VW2MnB4 (Pmm2) was studied in DFT-r2SCAN, where its magnetization M equals 0.34 μB/atom. Within DFT-r2SCAN, YFeSi (P4/nmm) is found to have a magnetization M of 1.00 μB/atom. Within HSE06+D3, diphosphorus triselenide (P21/c) is found to have a magnetization M of 0.00 μB/atom. Ag2BeSiTe4 (I-4) was studied in r2SCANh, where its magnetization M equals 0.00 μB/atom. CaRhAs2 (Pnma) was studied in r2SCAN+rVV10, where its magnetization M equals 0.00 μB/atom. Within DFT-r2SCAN, Ca8MnFe2N8 (C2/m) is found to have a magnetization M of 0.05 μB/atom. Within r2SCAN+rVV10, Ba5Zn6 (Cmmm) is found to have a magnetization M of 0.00 μB/atom. yttrium indium oxide (R-3) was studied in DFT-r2SCAN, where its magnetization M equals 0.00 μB/atom. Ag2ZrF7 (C2/c) was studied in PBE0 (remark: the magnetic order is undecided), where its magnetization M equals 0.10 μB/atom. Within PBE0, TiVO4 (C2221) is found to have a magnetization M of 0.17 μB/atom. NbSb6O12 (R-3) was studied in DFT-r2SCAN, where its magnetization M equals 0.00 μB/atom. Cu4AgSn (F-43m) was studied in DFT-r2SCAN, where its magnetization M equals 0.00 μB/atom.